Relaxed structures from a DFT study of interstitial H near the interface of HfO2/SiO2 on Si0.75Ge0.25(001) strained to Si

They can include metastable forms and reference structures, such as a clean host or a free molecule. Learned potentials proposed many of the starting structures, and made any amorphous part.

A periodic cell (Ge22H5Hf33O130Si100, charge -1), relaxed in r2SCAN:
290
Lattice="10.8885 0 0 0 10.8885 0 1.0626 -0.3853 38.1647" pbc="T T T"
O 2.849 2.764 0.054
O 8.318 8.131 0.104
Si 4.053 3.863 0.225
Si 9.479 9.27 0.206
Si 1.602 1.749 0.331
Si 2.002 7.061 0.302
Si 4.072 9.388 0.281
Si 7.211 6.98 0.405
Si 7.506 1.804 0.493
Si 9.145 3.572 0.485
Ge 2.833 0.057 1.546
Si 0.247 8.14 1.506
Si 8.517 0.051 1.636
Si 5.68 2.775 1.609
Si 3.077 5.508 1.638
Ge 5.591 8.178 1.627
Ge 8.311 5.391 1.735
Ge 0.073 2.757 1.761
Si 4.302 1.376 2.943
Ge 1.566 4.211 2.993
Si 9.816 6.788 2.97
Si 1.525 9.523 2.978
Ge 7.024 9.609 2.966
Si 6.919 4.094 3.135
Si 4.339 6.808 3.114
Si 9.772 1.294 3.173
Si 5.617 0.029 4.37
Ge 2.937 2.739 4.358
Si 8.349 2.714 4.425
Si 0.223 5.509 4.436
Si 2.916 8.201 4.38
Ge 8.405 8.16 4.35
Si 0.262 -0.042 4.475
Si 5.654 5.474 4.518
Si 6.98 1.355 5.742
Si 1.596 1.37 5.807
Si 4.248 4.117 5.788
Si 9.75 4.098 5.767
Si 1.584 6.847 5.774
Si 7.035 6.845 5.826
Si 4.297 9.541 5.782
Si 9.744 9.519 5.779
Ge 8.362 0.006 7.141
Ge 5.606 2.706 7.111
Si 8.423 5.481 7.138
Si 2.973 0.043 7.172
Si 0.214 2.734 7.159
Ge 2.949 5.515 7.201
Ge 11.074 8.147 7.177
Si 5.632 8.166 7.197
Si 9.756 1.361 8.533
Si 1.543 4.122 8.537
Ge 7.027 4.094 8.46
Si 4.294 1.385 8.59
Si 9.714 6.802 8.601
Si 6.998 9.538 8.553
Ge 1.591 9.552 8.553
Si 4.433 6.723 8.655
Si 5.692 0.036 9.935
Si 11.049 -0.01 9.907
Ge 8.358 2.707 9.934
Si 2.923 2.802 9.9
Ge 3.001 8.142 9.937
Si 8.352 8.203 9.945
Si 11.091 5.453 9.951
Si 5.847 5.242 10.164
Si 1.54 1.401 11.134
H 6.799 4.24 11.063
Si 9.677 4.133 11.282
Si 1.548 6.831 11.323
Si 6.997 6.886 11.336
Si 4.354 9.579 11.284
Si 6.992 1.371 11.39
Si 4.228 4.107 11.398
Si 9.688 9.559 11.356
Ge 2.958 0.132 12.515
Ge 11.04 2.676 12.535
Ge 8.348 5.516 12.717
Si 2.927 5.553 12.717
Si 11.088 8.199 12.687
Si 8.321 -0.004 12.795
Si 5.646 2.755 12.755
Ge 5.662 8.233 12.762
Ge 1.537 4.074 13.901
Si 1.644 9.613 13.875
Si 4.298 1.344 14.092
Si 9.757 1.337 14.065
Si 9.763 6.867 14.115
Si 6.98 4.122 14.154
Si 4.224 6.917 14.184
Ge 7.023 9.55 14.366
Si 2.632 2.5 15.231
Si 0.536 0.189 15.298
Si 8.697 2.99 15.322
Si 10.915 5.215 15.264
Si 5.839 5.768 15.442
Si 3.249 8.771 15.355
Si 5.036 10.425 15.422
Si 8.243 7.851 15.631
O 1.557 1.383 15.77
O 9.797 4.117 15.84
O 7.049 6.771 15.903
H 0.811 5.79 16.379
O 3.061 3.306 16.585
O 8.158 2.208 16.666
O 11.168 10.252 16.71
H 5.257 -0.04 16.838
O 2.453 8.645 16.831
O 5.119 5.408 16.873
O 8.871 8.085 17.149
Si 1.256 9.365 17.672
Si 2.588 3.384 18.121
O 6.46 3.544 18.096
Si 7.851 2.717 18.162
O 10.02 5.914 18.184
O 1.06 3.968 18.253
Si 5.303 4.658 18.275
Si 9.771 7.505 18.366
O 11.201 8.261 18.397
O 9.215 3.466 18.678
O 2.685 1.91 18.763
O 3.815 4.231 18.802
Si 10.493 4.487 18.808
O 1.944 10.266 18.838
O 7.462 1.489 19.122
O 5.931 5.588 19.456
Si 2.055 0.756 19.675
O 8.993 7.736 19.81
O 11.443 1.279 20.052
O 6.663 10.066 20.148
Si 7.528 0.544 20.41
O 10.721 4.729 20.388
O 9.12 0.245 20.623
O 2.912 0.563 21.035
Si 6.374 5.184 20.959
Si 10.386 1.027 21.218
O 7.819 4.531 21.246
Si 9.185 7.983 21.398
Hf 5.993 8.788 21.463
O 5.274 4.149 21.595
O 6.369 6.651 21.68
O 7.061 1.212 21.801
O 3.239 5.75 21.826
O 10.347 8.95 21.774
Hf 9.708 4.457 21.982
O 10.023 2.408 22.07
O 4.142 8.222 22.057
O 7.841 8.559 22.226
O 2.838 3.134 22.325
Si 3.878 4.356 22.347
O 9.316 6.573 22.255
O 1.54 7.691 22.315
O 11.051 0.277 22.498
Si 3.003 7.176 22.534
O 5.39 10.262 22.733
Hf 3.134 1.023 22.936
O 11.281 4.804 23.309
Hf 0.687 9.229 23.292
Hf 7.569 6.62 23.494
O 2.581 9.947 23.453
Hf 6.569 0.839 23.686
O 4.89 1.943 23.738
O 1.585 1.805 23.899
O 3.831 4.588 24.008
O 6.458 4.991 23.982
Hf 10.428 1.532 24.116
O 8.848 4.853 24.119
O 8.4 1.968 24.168
O 3.334 7.193 24.21
O 5.869 7.598 24.213
Hf 1.836 3.819 24.332
Hf 4.434 9.18 24.282
O 11.453 7.82 24.825
Hf 10.419 6.024 24.89
O 8.718 7.442 24.949
O 10.627 10.592 24.894
O 6.215 10.135 25.047
Hf 5.029 5.907 25.145
O 3.711 0.322 25.223
Hf 7.494 3.593 25.172
O 10.991 3.061 25.419
O 1.369 5.47 25.627
O 6.569 1.658 25.701
Hf 4.531 2.183 25.874
O 2.709 3.001 26.059
O 5.578 3.996 26.094
Hf 2.148 7.305 26.17
O 3.708 8.759 26.189
O 6.691 6.257 26.485
O 3.749 6.009 26.668
O 8.595 9.757 26.682
O 9.782 5.984 26.767
Hf 6.811 -0.256 26.911
Hf 8.289 7.572 26.942
Hf 10.514 10.406 26.948
O 1.449 0.761 27.007
O 1.274 9.107 27.029
O 7.988 3.743 27.064
Hf 3.014 10.46 27.064
O 9.917 1.438 27.192
Hf 0.933 2.701 27.315
O 4.685 0.879 27.511
O 6.483 8.806 27.712
Hf 6.503 4.901 28.052
O 1.939 6.892 28.231
O 9.965 7.934 28.179
O 7.26 1.121 28.346
O 10.383 3.9 28.356
Hf 8.871 2.482 28.535
O 2.233 3.779 28.476
O 4.897 3.659 28.619
Hf 3.372 5.459 28.654
O 8.016 6.159 28.707
Hf 9.948 5.841 28.909
O 5.217 6.377 29.005
O 2.764 9.709 29.028
O 10.612 10.321 29.032
Hf 0.825 8.498 29.138
Hf 5.591 1.867 29.362
O 0.918 1.854 29.502
Hf 5.757 8.317 29.545
O 7.294 3.456 29.56
O 5.406 10.475 29.819
O 3.721 1.495 30.048
O 11.063 6.921 30.268
O 9.273 1.867 30.428
Hf 2.35 2.956 30.357
O 2.897 5.098 30.537
O 7.374 8.191 30.52
Hf 10.893 0.476 30.743
Hf 3.602 10.351 30.68
O 9.531 4.654 30.886
O 4.395 8.457 31.042
O 0.907 9.346 31.044
O 5.842 2.493 31.391
Hf 7.922 3.23 31.553
O 1.939 0.84 31.753
O 1.045 3.671 31.806
Si 10.566 4.488 32.108
Si 7.703 8.387 32.09
O 3.492 3.364 32.225
O 7.063 4.917 32.218
Hf 11.156 7.854 32.305
O 9.872 0.081 32.43
O 2.384 7.196 32.413
O 9.163 7.824 32.35
O 7.456 9.935 32.461
Hf 2.504 5.168 32.62
Si 4.824 2.586 32.669
O 7.793 1.686 32.773
O 11.225 5.797 32.775
O 6.489 7.576 32.904
O 3.201 9.821 32.852
O 4.255 1.097 33.024
Si 8.398 0.23 33.077
Si 2.74 0.46 33.145
O 4.714 5.928 33.089
Hf 4.043 7.934 33.12
O 9.739 3.57 33.2
Si 6.365 5.922 33.24
O 5.435 3.305 33.997
O 11.183 8.714 34.085
O 1.914 0.766 34.458
O 2.433 5.177 34.576
O 7.177 5.823 34.649
O 8.25 0.048 34.696
Si 9.966 3.418 34.87
O 3.403 7.588 34.967
O 11.496 2.869 35.19
O 8.77 2.49 35.395
O 9.628 4.901 35.397
O 9.247 7.456 35.379
O 3.477 2.531 35.458
Si 5.105 2.785 35.53
Si 10.744 8.127 35.521
Si 1.946 1.95 35.583
Si 8.48 6.047 35.612
Si 2.427 6.427 35.604
Si 7.792 1.222 35.713
O 6.179 1.546 35.651
O 11.805 6.955 35.858
O 5.443 3.783 36.771
O 10.814 9.198 36.764
O 1.855 1.261 37.039
O 2.833 5.857 37.068
O 7.87 5.968 37.109
O 8.12 0.761 37.21
H 5.782 9.575 37.234
H 10.693 3.614 37.322
O 4.02 7.905 37.957

A periodic cell (Ge22H5Hf33O130Si100, net moment 1 μB), relaxed in r2SCAN:
290
Lattice="10.8885 0 0 0 10.8885 0 1.0626 -0.3853 38.1647" pbc="T T T"
O 2.853 2.757 0.074
O 8.322 8.127 0.124
Si 4.058 3.856 0.218
Si 9.486 9.264 0.198
Si 1.603 1.742 0.323
Si 2.009 7.051 0.288
Si 4.082 9.38 0.273
Si 7.214 6.973 0.399
Si 7.516 1.792 0.477
Si 9.155 3.563 0.478
Ge 2.837 0.047 1.532
Si 0.255 8.13 1.491
Si 8.526 0.044 1.63
Si 5.691 2.761 1.592
Si 3.079 5.499 1.632
Ge 5.598 8.173 1.627
Ge 8.314 5.379 1.726
Ge 0.077 2.747 1.761
Si 4.311 1.365 2.922
Ge 1.569 4.204 2.991
Si 9.822 6.78 2.952
Si 1.531 9.512 2.96
Ge 7.033 9.605 2.964
Si 6.927 4.073 3.12
Si 4.345 6.797 3.103
Si 9.779 1.283 3.169
Ge 2.954 2.728 4.339
Ge 8.415 8.148 4.338
Si 5.625 0.032 4.364
Si 8.358 2.703 4.42
Si 0.213 5.501 4.429
Si 2.92 8.19 4.363
Si 5.66 5.451 4.495
Si 0.272 10.832 4.46
Si 6.986 1.358 5.745
Si 1.617 1.357 5.779
Si 4.265 4.098 5.779
Si 9.748 4.085 5.771
Si 1.575 6.847 5.753
Si 7.054 6.8 5.797
Si 4.298 9.536 5.758
Si 9.754 9.508 5.765
Ge 8.369 -0.007 7.123
Si 0.248 2.726 7.128
Ge 5.62 2.709 7.136
Si 5.665 8.154 7.129
Si 2.98 0.034 7.157
Ge 2.914 5.475 7.162
Si 8.418 5.46 7.163
Ge 11.078 8.14 7.17
Si 9.783 1.362 8.48
Ge 6.997 4.115 8.535
Si 4.324 6.812 8.546
Si 7.018 9.485 8.509
Ge 1.585 9.562 8.538
Si 4.299 1.37 8.581
Si 1.551 4.1 8.552
Si 9.73 6.786 8.595
Si 5.683 -0.049 9.855
Si 11.05 -0.001 9.902
Ge 8.426 2.707 9.88
Si 2.956 2.792 9.912
Si 8.368 8.174 9.935
Si 11.095 5.442 9.956
Si 5.638 5.465 9.954
Ge 2.966 8.171 9.961
Si 7.223 1.109 11.146
Si 1.55 1.401 11.136
Si 9.697 4.109 11.297
Si 1.538 6.826 11.339
Si 6.985 6.836 11.291
Si 9.716 9.527 11.341
Si 4.378 9.562 11.294
Si 4.251 4.179 11.375
H 6.321 2.088 12.075
Ge 2.964 0.119 12.507
Ge 11.053 2.66 12.557
Ge 8.32 5.48 12.702
Si 2.938 5.575 12.723
Si 11.091 8.188 12.698
Si 8.377 -0.065 12.784
Ge 5.682 8.194 12.758
Si 5.379 3.02 13.066
Ge 1.545 4.089 13.896
Si 1.633 9.633 13.89
Si 9.735 1.33 14.062
Si 9.716 6.861 14.098
Si 4.198 1.335 14.156
Si 4.221 6.934 14.198
Si 6.974 4.205 14.261
Ge 7.03 9.553 14.342
Si 10.895 5.222 15.244
Si 0.497 0.193 15.323
Si 2.56 2.51 15.282
Si 8.688 2.978 15.341
Si 3.242 8.792 15.362
Si 5.051 10.43 15.422
Si 5.827 5.845 15.513
Si 8.242 7.886 15.651
O 1.439 1.44 15.814
O 9.807 4.099 15.817
O 6.993 6.892 15.98
H 0.781 5.829 16.348
O 3.032 3.323 16.605
O 8.161 2.192 16.677
O 11.159 10.223 16.71
H 5.312 -0.049 16.832
O 2.461 8.652 16.833
O 5.081 5.457 16.91
O 8.922 8.118 17.133
Si 1.262 9.363 17.689
O 6.449 3.565 18.035
Si 7.833 2.729 18.17
Si 2.571 3.396 18.152
O 10.009 5.921 18.165
O 1.045 3.986 18.258
Si 5.293 4.668 18.295
Si 9.783 7.513 18.376
O 11.223 8.249 18.411
O 9.198 3.483 18.665
O 2.671 1.919 18.773
O 3.808 4.234 18.819
Si 10.477 4.502 18.82
O 1.95 10.281 18.83
O 7.419 1.52 19.137
O 5.943 5.577 19.467
Si 2.05 0.762 19.694
O 8.99 7.747 19.801
O 11.435 1.275 20.056
O 6.647 10.079 20.146
Si 7.51 0.556 20.418
O 10.702 4.751 20.391
O 9.106 0.265 20.601
O 2.908 0.563 21.044
Si 6.376 5.187 20.98
Si 10.371 1.033 21.222
O 7.817 4.527 21.253
Si 9.182 7.993 21.396
Hf 5.986 8.801 21.474
O 5.271 4.152 21.603
O 6.372 6.661 21.682
O 7.056 1.217 21.812
O 3.238 5.753 21.826
O 10.355 8.954 21.752
Hf 9.702 4.463 22.001
O 4.136 8.226 22.046
O 10.017 2.418 22.067
O 9.307 6.582 22.248
O 7.842 8.576 22.222
O 2.838 3.135 22.33
O 1.537 7.693 22.314
Si 3.874 4.36 22.355
O 11.023 0.278 22.502
Si 3 7.18 22.533
O 5.377 10.275 22.739
Hf 3.136 1.027 22.953
O 11.282 4.812 23.311
Hf 0.68 9.23 23.29
Hf 7.569 6.636 23.502
O 2.571 9.949 23.454
Hf 6.566 0.845 23.7
O 4.89 1.954 23.749
O 1.577 1.806 23.897
O 3.826 4.595 24.012
O 6.458 5.004 23.98
Hf 10.422 1.533 24.124
O 8.848 4.861 24.117
O 8.396 1.976 24.169
O 3.334 7.201 24.208
O 5.867 7.611 24.209
Hf 1.833 3.821 24.336
Hf 4.426 9.188 24.289
O 11.452 7.822 24.823
Hf 10.419 6.028 24.898
O 10.624 10.593 24.897
O 8.721 7.45 24.953
Hf 5.028 5.916 25.145
O 6.21 10.14 25.053
O 3.706 0.328 25.219
Hf 7.491 3.601 25.173
O 10.988 3.067 25.42
O 1.369 5.473 25.631
O 6.569 1.664 25.709
Hf 4.531 2.191 25.884
O 2.705 3.002 26.06
O 5.576 4.004 26.09
Hf 2.146 7.309 26.171
O 3.706 8.764 26.192
O 6.692 6.26 26.482
O 3.749 6.015 26.669
O 8.591 9.761 26.686
O 9.779 5.985 26.772
Hf 6.806 -0.256 26.918
Hf 8.287 7.578 26.947
O 1.445 0.765 27.008
O 1.27 9.109 27.03
Hf 10.511 10.409 26.951
O 7.986 3.747 27.065
Hf 3.009 10.464 27.066
O 9.914 1.442 27.19
Hf 0.929 2.704 27.317
O 4.682 0.877 27.513
O 6.484 8.802 27.714
Hf 6.5 4.904 28.051
O 1.935 6.893 28.232
O 9.962 7.935 28.182
O 7.258 1.121 28.35
O 10.38 3.902 28.36
Hf 8.867 2.484 28.535
O 2.232 3.779 28.478
O 4.895 3.653 28.61
Hf 3.368 5.46 28.651
O 8.012 6.161 28.709
Hf 9.944 5.843 28.911
O 5.214 6.374 29.006
O 2.76 9.709 29.026
O 10.61 10.323 29.033
Hf 0.824 8.5 29.137
Hf 5.59 1.868 29.361
O 0.916 1.855 29.503
Hf 5.756 8.313 29.546
O 7.29 3.458 29.56
O 5.402 10.469 29.816
O 3.721 1.493 30.053
O 11.059 6.924 30.273
O 9.269 1.869 30.43
Hf 2.349 2.955 30.357
O 2.898 5.098 30.538
O 7.374 8.187 30.522
Hf 10.891 0.478 30.742
Hf 3.6 10.348 30.677
O 9.528 4.654 30.892
O 4.393 8.454 31.044
O 0.909 9.348 31.045
O 5.842 2.491 31.393
Hf 7.92 3.23 31.55
O 1.939 0.843 31.756
O 1.045 3.674 31.807
Si 10.566 4.489 32.11
Si 7.701 8.39 32.091
O 3.492 3.364 32.227
O 7.064 4.917 32.222
Hf 11.154 7.854 32.297
O 9.871 0.079 32.431
O 2.382 7.197 32.415
O 9.161 7.83 32.36
O 7.45 9.939 32.457
Hf 2.503 5.169 32.613
Si 4.824 2.585 32.668
O 7.795 1.691 32.783
O 11.223 5.798 32.779
O 6.489 7.578 32.908
O 3.203 9.822 32.854
O 4.254 1.1 33.036
Si 8.396 0.231 33.071
Si 2.74 0.46 33.144
O 4.714 5.928 33.092
Hf 4.043 7.935 33.115
O 9.744 3.57 33.206
Si 6.364 5.924 33.239
O 5.436 3.303 33.999
O 11.191 8.707 34.088
O 1.917 0.765 34.462
O 2.429 5.171 34.574
O 8.251 0.042 34.694
O 7.176 5.823 34.652
Si 9.969 3.416 34.868
O 3.405 7.586 34.971
O 11.498 2.869 35.203
O 8.779 2.485 35.408
O 9.628 4.895 35.41
O 9.252 7.452 35.391
O 3.48 2.528 35.475
Si 5.108 2.781 35.526
Si 10.751 8.12 35.517
Si 1.948 1.949 35.58
Si 8.481 6.043 35.608
Si 2.429 6.422 35.595
Si 7.797 1.217 35.705
O 6.185 1.547 35.662
O 11.811 6.953 35.877
O 5.444 3.778 36.775
O 10.814 9.195 36.765
O 1.854 1.259 37.043
O 2.842 5.846 37.062
O 7.869 5.966 37.11
O 8.126 0.746 37.205
H 5.801 9.567 37.232
H 10.721 3.617 37.328
O 4.032 7.895 37.961

A periodic cell (Ge22H5Hf33O130Si100, net moment 1 μB), relaxed in r2SCAN:
290
Lattice="10.8885 0 0 0 10.8885 0 1.0626 -0.3853 38.1647" pbc="T T T"
O 2.843 2.779 0.071
O 8.309 8.152 0.117
Si 4.05 3.874 0.216
Si 9.478 9.284 0.193
Si 1.596 1.759 0.321
Si 1.999 7.066 0.289
Si 4.071 9.396 0.264
Si 7.208 6.993 0.393
Si 7.506 1.813 0.479
Si 9.149 3.582 0.473
Ge 2.832 0.066 1.525
Si 0.245 8.15 1.489
Si 8.517 0.063 1.628
Si 5.679 2.787 1.596
Si 3.073 5.517 1.632
Ge 5.589 8.192 1.618
Ge 8.312 5.403 1.715
Ge 0.069 2.765 1.757
Si 4.296 1.385 2.922
Si 9.811 6.801 2.949
Ge 1.559 4.221 2.987
Si 1.523 9.534 2.954
Ge 7.02 9.625 2.957
Si 6.922 4.107 3.113
Si 4.338 6.819 3.099
Si 9.768 1.305 3.165
Ge 2.934 2.743 4.343
Ge 8.403 8.17 4.333
Si 5.612 0.053 4.358
Si 8.345 2.73 4.409
Si 0.203 5.519 4.422
Si 2.913 8.213 4.354
Si 0.263 -0.035 4.454
Si 5.659 5.484 4.495
Si 6.973 1.387 5.73
Si 1.569 6.866 5.738
Si 1.589 1.377 5.79
Si 4.268 4.113 5.76
Si 9.733 4.107 5.764
Si 7.043 6.842 5.809
Si 9.743 9.531 5.755
Si 4.284 9.56 5.754
Ge 8.356 0.027 7.102
Si 0.209 2.744 7.141
Ge 5.607 2.724 7.133
Ge 2.921 5.492 7.127
Si 5.658 8.208 7.147
Si 2.965 0.051 7.155
Si 8.408 5.481 7.156
Ge 11.068 8.158 7.152
Si 9.73 1.382 8.505
Si 1.562 4.116 8.509
Ge 6.996 4.126 8.527
Si 4.32 6.826 8.522
Ge 1.565 9.575 8.529
Si 7.008 9.569 8.525
Si 4.288 1.378 8.58
Si 9.722 6.81 8.579
Si 5.687 0.034 9.924
Si 11.025 0.012 9.89
Ge 8.346 2.7 9.937
Si 2.939 2.802 9.888
Si 5.625 5.471 9.929
Si 11.121 5.457 9.903
Ge 2.962 8.175 9.933
Si 8.358 8.221 9.897
Si 1.537 1.4 11.118
Si 9.748 4.106 11.219
Si 6.97 6.882 11.225
Si 4.298 4.12 11.348
Si 1.563 6.811 11.31
Si 4.365 9.555 11.274
Si 9.688 9.552 11.337
Si 6.994 1.342 11.397
Ge 2.927 0.085 12.477
Ge 11.043 2.654 12.546
Ge 8.499 5.641 12.503
Si 5.593 2.683 12.747
Si 2.954 5.528 12.7
Ge 5.665 8.178 12.746
Si 11.112 8.204 12.661
Si 8.319 -0.042 12.799
H 7.544 4.74 13.495
Ge 1.541 4.066 13.891
Si 1.634 9.604 13.873
Si 4.233 1.296 14.049
Si 9.74 1.315 14.058
Si 9.784 6.888 14.067
Si 4.22 6.892 14.183
Ge 7.008 9.499 14.355
Si 6.599 3.708 14.579
Si 2.625 2.496 15.233
Si 10.861 5.183 15.217
Si 0.525 0.182 15.297
Si 8.65 2.889 15.387
Si 3.236 8.757 15.352
Si 5.026 10.407 15.391
Si 5.763 5.706 15.499
Si 8.226 7.779 15.602
O 9.702 4.115 15.746
O 1.536 1.388 15.754
O 7.097 6.617 15.768
H 0.721 5.765 16.35
O 3.072 3.298 16.576
O 11.163 10.244 16.699
H 5.261 -0.03 16.793
O 8.305 2.095 16.78
O 2.442 8.642 16.819
O 5.077 5.544 16.974
O 8.844 7.996 17.117
Si 1.243 9.357 17.676
O 6.552 3.626 17.956
Si 2.621 3.35 18.13
Si 7.89 2.732 18.21
O 10.047 5.885 18.188
O 1.103 3.966 18.268
Si 5.342 4.661 18.294
Si 9.758 7.469 18.361
O 11.175 8.248 18.362
O 2.69 1.861 18.728
O 9.259 3.463 18.728
O 3.879 4.148 18.809
O 1.926 10.244 18.847
Si 10.541 4.483 18.853
O 7.368 1.595 19.213
O 5.969 5.545 19.493
Si 2.062 0.737 19.688
O 8.981 7.72 19.794
O 0.575 1.287 20.065
O 6.659 10.092 20.157
Si 7.52 0.568 20.439
O 10.772 4.75 20.42
O 9.124 0.286 20.559
O 2.927 0.554 21.038
Si 6.396 5.175 21.007
Si 10.383 1.039 21.214
O 7.841 4.523 21.276
Si 9.195 7.984 21.385
Hf 6.001 8.806 21.483
O 5.294 4.14 21.63
O 6.387 6.658 21.692
O 10.374 8.945 21.721
O 3.261 5.747 21.83
O 7.102 1.194 21.856
Hf 9.73 4.465 22.007
O 4.151 8.224 22.045
O 10.029 2.417 22.07
O 7.861 8.574 22.219
O 2.855 3.13 22.336
O 9.325 6.582 22.252
O 1.552 7.686 22.309
Si 3.89 4.354 22.367
O 11.014 0.268 22.497
Si 3.017 7.176 22.532
O 5.384 10.276 22.751
Hf 3.152 1.021 22.951
O 11.299 4.813 23.322
Hf 0.688 9.222 23.277
Hf 7.585 6.636 23.506
O 2.576 9.946 23.452
Hf 6.578 0.836 23.729
O 4.904 1.951 23.759
O 1.587 1.797 23.891
O 3.836 4.592 24.023
O 6.473 5.006 23.988
Hf 10.431 1.526 24.123
O 8.864 4.861 24.123
O 8.409 1.977 24.189
O 3.346 7.199 24.209
O 5.88 7.612 24.211
Hf 1.844 3.812 24.343
Hf 4.433 9.184 24.295
O 11.465 7.818 24.818
Hf 10.431 6.027 24.906
O 10.631 10.587 24.896
O 8.733 7.451 24.96
Hf 5.04 5.917 25.15
O 6.215 10.132 25.069
O 3.714 0.324 25.22
Hf 7.505 3.602 25.179
O 11 3.06 25.422
O 1.379 5.468 25.641
O 6.58 1.66 25.726
Hf 4.541 2.19 25.889
O 2.714 2.996 26.066
O 5.587 4.002 26.093
Hf 2.154 7.307 26.173
O 3.713 8.761 26.197
O 6.699 6.26 26.488
O 3.759 6.015 26.672
O 8.596 9.762 26.694
O 9.787 5.985 26.778
Hf 6.809 -0.259 26.935
O 1.45 0.763 27.009
Hf 8.293 7.579 26.953
O 1.275 9.107 27.03
Hf 10.516 10.409 26.951
O 7.995 3.748 27.071
Hf 3.014 10.463 27.066
O 9.92 1.442 27.196
Hf 0.934 2.702 27.322
O 4.687 0.874 27.517
O 6.491 8.796 27.723
Hf 6.506 4.904 28.055
O 1.942 6.894 28.234
O 9.967 7.935 28.187
O 7.265 1.119 28.363
O 10.387 3.901 28.365
Hf 8.874 2.484 28.54
O 2.237 3.778 28.481
O 4.9 3.652 28.611
Hf 3.373 5.459 28.654
O 8.018 6.161 28.714
Hf 9.95 5.842 28.916
O 5.219 6.371 29.012
O 2.764 9.71 29.027
O 10.615 10.323 29.035
Hf 0.829 8.501 29.139
Hf 5.594 1.87 29.366
O 0.921 1.854 29.506
O 7.294 3.458 29.564
Hf 5.76 8.31 29.552
O 5.405 10.467 29.817
O 3.725 1.494 30.057
O 11.066 6.925 30.276
O 9.276 1.873 30.436
Hf 2.352 2.955 30.36
O 2.901 5.099 30.541
O 7.378 8.19 30.527
Hf 10.895 0.478 30.745
Hf 3.602 10.348 30.678
O 9.531 4.659 30.891
O 4.393 8.454 31.047
O 0.914 9.35 31.047
O 5.844 2.494 31.396
Hf 7.923 3.233 31.554
O 1.942 0.845 31.758
O 1.046 3.676 31.808
Si 10.568 4.493 32.109
Si 7.703 8.392 32.096
O 3.492 3.366 32.23
O 7.064 4.92 32.221
Hf 11.157 7.856 32.299
O 9.873 0.08 32.434
O 2.384 7.2 32.418
O 9.164 7.83 32.364
O 7.453 9.94 32.465
Hf 2.504 5.172 32.616
Si 4.825 2.589 32.67
O 7.796 1.693 32.784
O 11.225 5.8 32.781
O 6.489 7.58 32.909
O 3.207 9.825 32.857
O 4.257 1.104 33.041
Si 8.399 0.233 33.076
Si 2.743 0.464 33.146
O 4.714 5.93 33.093
Hf 4.045 7.938 33.117
O 9.741 3.575 33.204
Si 6.363 5.926 33.239
O 5.436 3.312 33.999
O 11.194 8.715 34.086
O 1.917 0.77 34.462
O 2.428 5.176 34.577
O 7.177 5.826 34.65
O 8.251 0.05 34.699
Si 9.966 3.423 34.867
O 3.406 7.59 34.973
O 11.495 2.876 35.198
O 8.775 2.495 35.407
O 9.628 4.904 35.408
O 9.252 7.461 35.387
O 3.477 2.537 35.472
Si 5.104 2.791 35.526
Si 10.75 8.13 35.515
Si 1.945 1.957 35.577
Si 8.481 6.052 35.605
Si 2.427 6.429 35.597
Si 7.793 1.227 35.706
O 6.18 1.556 35.661
O 11.809 6.963 35.877
O 5.44 3.79 36.773
O 10.812 9.209 36.76
O 1.849 1.271 37.041
O 2.836 5.855 37.066
O 7.866 5.98 37.106
O 8.117 0.763 37.209
H 5.786 9.581 37.22
H 10.719 3.629 37.323
O 4.019 7.912 37.958
